Computed values

Within DFT-r2SCAN, a ScCu(1 3 0) slab (space group Cmcm, #63) is found to have a work function φ of 3.45 eV. Within DFT-PBEsol, a Pd2HfGa(10-12) slab (space group P63/mmc, #194) is found to have a work function φ of 4.19 eV. Within DFT-r2SCAN, a Ru3Rh(0 0 1) slab (space group C2/m, #12) is found to have a work function φ of 5.02 eV. a NaBa12Ag6(1 0 0) slab (space group Im-3, #204) was studied in DFT-r2SCAN, where its work function φ equals 2.47 eV. an Er4Mg7Ge6(0 0 1) slab (space group C2/m, #12) was studied in DFT-r2SCAN, where its work function φ equals 3.18 eV. Within r2SCAN+rVV10, a HgIn4Te2Se(1 1 1) slab (space group P2/m, #10) is found to have a work function φ of 4.30 eV. a MoPt5Si(1 1 3) slab (space group P4/mmm, #123) was studied in DFT-r2SCAN, where its work function φ equals 5.20 eV. a NaCu4Cd2ZnGa4(1 0 0) slab (space group P4/mbm, #127) was studied in DFT-r2SCAN, where its work function φ equals 3.93 eV.